DFT results

Compound & Case & Theory & Remark & Net s spin on the atom (in its PAW sphere) [electrons] \\
\hline
a-InGaZnO$_4$ (low density, 4.75 g/cc) & H atom (neighbours Ga at 1.61 Å (which has 3 O), Ga at 1.91 Å (4 O); nearest O at 2.31 and 2.47 Å) at an O vacancy with one H 4.1 Å away (charge 0; as H on metal; the missing O was bonded to 1 In and 2 Ga; the metals nearest to the vacant site are In at 1.7 Å, Ga at 2.3 Å, Zn at 2.3 Å, Zn at 3.8 Å and Ga at 3.8 Å) & HSE06 on r2SCAN geometries & a learned potential made the glass; this form is never the stable one in HSE06 & 0.003 \\